Computed values

compound	space group	system	functional	result
monoclinic Ca$_2$GaGeP	P2$_1$/m	(1 0 $\bar{1}$) surface, Ge termination above Ca	r²SCAN+rVV10	shift of the outer Ge atoms toward the vacuum, relative to the slab midplane -0.42 angstrom
monoclinic SrLaBi$_2$S$_6$	P2$_1$/c	(0 1 0) surface, S termination above S (out of BiS), Bi (out of BiS) and S	r²SCAN+rVV10	shift of the outer S atoms toward the vacuum, relative to the slab midplane 0.05 angstrom